Calculations on lithium silver cobalt fluoride (LiAgCoF6) (#15) with r2SCAN+U yield a calculated minimum direct band gap of 1.06 eV.
With DFT (r2SCAN), we obtain for the 197Au Mössbauer spectrum of Ca2Au2Ga3 (C2/m) a quadrupole splitting (QS) at the Au site of -1.02 mm/s, an electric field gradient (EFG) Vzz at gold nuclei of -9.20 ×10²¹ V/m² and an EFG asymmetry (Au) of 0.54.
With DFT (r2SCAN), we obtain for SrTb2S4 (Pnma) a polaron-renormalised hole mass of 1.8 m₀.
With HSE06 + SOC, we obtain for PtSiSb (#61) a Seebeck tensor component Saa at 300 K without doping of 68 μV/K.
Calculations on Al on the Hf site in hafnium titanium oxide (Hf7TiO16) (#1) (1a site (0.01, 0.52, 0.06), most favorable growth conditions for the defect) with r2SCAN with HSE06 band edges (remark: further charges may be stable) yield a midgap formation energy of 0.74 eV.
Calculations on W on the Nb site in Pb2NbO2(SeO3)2Cl (#4) (Δμ at the growth limit of lowest defect ΔHf) with r2SCAN with HSE06 band edges (remark: further charges may be stable) yield a midgap formation energy of -0.05 eV.
With r2SCAN with HSE06 band edges, we obtain for S on the N site in barium zirconium nitride (BaZrN2) (#129) (2c position, (x, y, z) = (0.25, 0.25, 0.68)) (remark: further charges may be stable) a (+/0) charge transition level above the VBM of 2.06 eV.
With r2SCAN + SOC, we obtain for Zn2Sn2Sb3P (#5) (remark: The undoped crystal's own electrons and holes change the coefficient by 10 μV/K or more up to 10¹⁹ per cm³ at 600 K and up to 10¹⁹ at 900 K, and the second set's often at heavier doping and lower temperature too. Those values, of which some even have their sign reversed, hang on the gap, and on giving electrons and holes the same relaxation time. r2SCAN usually makes a gap too narrow. HSE06 gives these bands a gap of 0.55 eV) an intrinsic Seebeck coefficient at 300 K with DOS scattering of -194 μV/K.
With r2SCAN+rVV10 with HSE06 band edges, we obtain for trigonal Si3N4(10-10)/Bi2Te3(0001) an Ev(film) - Ev(substrate) of -1.68 eV and an Ec(film) - Ec(substrate) of 4.38 eV.
Calculations on La6CoIn2Ga (R-3) with DFT (r2SCAN) yield a Curie–Weiss θ of -131 K.
Calculations on Co on the Pb site in massicot (plumbous oxide) (Δμ at the growth limit of lowest defect ΔHf) with r2SCAN+rVV10 with HSE06 band edges yield a charge-state +3 formation energy (EF at the VB maximum) of -0.61 eV.
Calculations on yttrium platinum silicide (Y2PtSi3) (#191) with DFT (r2SCAN) yield an electric field gradient (EFG) Vzz at platinum nuclei of 16.8 ×10²¹ V/m², an EFG asymmetry (Pt) of 0.00 and an EFG asymmetry (Si) of 0.92.
Measurements on ZnFe2O4 (Fd-3m) find an ordered moment of 4 μB (spinel, for Fe, extrapolated to 0 K). With B3LYP, we obtain for spinel zinc iron oxide a Fe spin magnetic moment ms of 4.00 μ_B and an O spin magnetic moment ms of 0.31 μ_B.
Calculations on hole-type charge carriers in W3MoSe4S4 (#187) with r2SCAN + SOC (remark: The undoped crystal's own electrons and holes change the coefficient by 10 μV/K or more up to 10¹⁹ per cm³ at 900 K, and the second set's often at heavier doping and lower temperature too. Those values hang on the gap, and on giving electrons and holes the same relaxation time. r2SCAN usually makes a gap too narrow. HSE06 gives these bands a gap of 0.95 eV) yield a maximum PF/τ at 300 K of 2.6 ×10¹⁰ W/(m K² s), a maximum PF/τ at 600 K of 9.8 ×10¹⁰ W/(m K² s) and a maximum PF/τ at 900 K of 21 ×10¹⁰ W/(m K² s).
With DFT (r2SCAN), we obtain for CoNi4Rh2Ir (P2/m) an EFG asymmetry (Co) of 0.24, an electric field gradient (EFG) Vzz at iridium nuclei of 4.99 ×10²¹ V/m² and an EFG asymmetry (Ir) of 0.99.
Calculations on silver rhodium iridium oxide (AgRhIrO6) (#163) with DFT (r2SCAN) yield an Ir NQCC (absolute value) of 86.8 MHz and a highest Ir NQR frequency of 44.0 MHz.
With DFT (r2SCAN), we obtain for Sr2YCu2CoO7 (#69) a Curie–Weiss θ of 133 K.
Calculations on 193Ir Mössbauer spectroscopy of Ir-Cu-Sn compound Ir2CuSn4 (#166) with DFT (r2SCAN) yield a quadrupole splitting (QS) at the Ir site of -1.82 mm/s, an electric field gradient (EFG) Vzz at iridium nuclei of -11.8 ×10²¹ V/m² and an EFG asymmetry (Ir) of 0.00.
With DFT (r2SCAN), we obtain for barium molybdenum oxide (Ba2MoO4) (#71) a Curie–Weiss θ of 27 K.
Calculations on gallium orthoniobate (GaNbO4) (#30) with DFT (r2SCAN) yield a √⟨u²⟩ per Cartesian component for Ga at 298 K of 0.069 Å, a √⟨u²⟩ per Cartesian component for Nb at 298 K of 0.059 Å and a √⟨u²⟩ per Cartesian component for O at 298 K of 0.073 Å.
Calculations on n-type carriers in tantalum nickel boride (TaNiB2) (#62) with r2SCAN + SOC (remark: The undoped crystal's own electrons and holes change the coefficient by 10 μV/K or more up to 10²¹ per cm³ at 300 K, up to 10²¹ at 600 K and up to 10²¹ at 900 K, and the second set's often at heavier doping and lower temperature too. Those values, of which some even have their sign reversed, hang on the overlap, and on giving electrons and holes the same relaxation time. r2SCAN can close a real gap. HSE06 gives these bands no gap) yield a Seebeck coefficient at 900 K and a carrier concentration of 1e+18 cm⁻³ of 2 μV/K and a Seebeck coefficient at 900 K and a carrier concentration of 1e+19 cm⁻³ of 2 μV/K.
With hybrid DFT (HSE06), we obtain for F on the Te site in Cu2CdGeTeSe3 (#8) (remark: further charges may be stable) a (+/−) charge transition level above the VBM of 0.69 eV and a (+/−) charge transition level below the CBM of 0.10 eV.
With DFT (r2SCAN), we obtain for rubidium metaborate (RbBO2) (#167) (evaluated at temperature T = 300 K) a four-phonon percentage of the total scattering rate of heat-carrying phonons of 6 and a percentage contribution of tunneling to thermal conductivity of 27.
With r2SCAN+rVV10, we obtain for Cu2GeSiTe4 (#42) a C55 of 18.7 GPa.
With DFT (r2SCAN), we obtain for LaBi2O4I (#123) a hole Fröhlich coupling constant of 3.18 and a polaronic binding energy of a hole of 126 meV.
Calculations on Al on Ti's site in BaMg3TiN4 (Cm) (in the growth that favours it most) with r2SCAN with HSE06 band edges (remark: further charges may be stable) yield a midgap formation energy of 0.31 eV.
With DFT (r2SCAN), we obtain for the 193Ir Mössbauer spectrum of Rb2IrNb3O12 (R-3m) a quadrupole splitting (QS) at the Ir site of -2.41 mm/s, an electric field gradient (EFG) Vzz at iridium nuclei of -15.7 ×10²¹ V/m² and an EFG asymmetry (Ir) of 0.00.
With HSE06 + SOC, we obtain for hole-type charge carriers in hexagonal calcium monoaluminate a maximum PF/τ at 600 K of 7.8 ×10¹⁰ W/(m K² s) and a maximum PF/τ at 900 K of 8.7 ×10¹⁰ W/(m K² s).
With DFT (r2SCAN), we obtain for 193Ir Mössbauer spectroscopy of Sc-Ir-Pd compound Sc2IrPd (#123) a quadrupole splitting (QS) at the Ir site of -1.52 mm/s, an electric field gradient (EFG) Vzz at iridium nuclei of -9.87 ×10²¹ V/m² and an EFG asymmetry (Ir) of 0.00.
Calculations on the 197Au Mössbauer spectrum of CaAu2Ga (P63/mmc) with DFT (r2SCAN) yield a quadrupole splitting (QS) at the Au site of 0.33 mm/s, an electric field gradient (EFG) Vzz at gold nuclei of 3.11 ×10²¹ V/m² and an EFG asymmetry (Au) of 0.00.
Calculations on the Fe-Pd-Au compound Fe3Pd12Au (#123) with DFT (r2SCAN) yield an electric field gradient (EFG) Vzz at gold nuclei of 3.10 ×10²¹ V/m², an EFG asymmetry (Au) of 0.00, an Au NQCC (absolute value) of 41.0 MHz and a highest Au NQR frequency of 20.5 MHz.
With r2SCAN+U with HSE06's shift, we obtain for amorphous Bi61La25Si14 oxide (remark: a learned potential made the glass) a calculated optical band gap (Tauc) of 3.390 eV and a refractive index at 633 nm of 2.203.